Computed values

According to optB88-vdW, Cd2Ag2K2Se3S (P1, No. 1) (remark: doubtful: the cell and its end members may not have kept one structure) has an excess enthalpy over a mechanical mixture of P2/c KAgCdSe2 and P2/c KAgCdS2 of 0.768 meV per atom.